DFT-PBEsol gives monoclinic RbLiMn<sub>3</sub>O<sub>6</sub> [C2] a ⟨d<sub>NN</sub>⟩ (Rb site, 6-fold coordination) of 2.632 Å.